Simulation summary

1. KBi2SbO6 [R3]: r2SCAN me* (∥ ab) 1.0 mₑ, me*[001] 3.0 mₑ
2. Ca2NAt [P63/mmc]: r2SCAN me* (∥ ab) 0.32 mₑ, me*[001] 0.20 mₑ
3. LaMoBO6 [P21/c]: r2SCAN conduction-band effective mass along b 2.5 mₑ, electron effective mass m* along a direction tilted 29° from the reciprocal axis a* 17 mₑ
4. LaCeAsO2 [I4mm]: r2SCAN me* (∥ ab) 13 mₑ, me*[001] 14 mₑ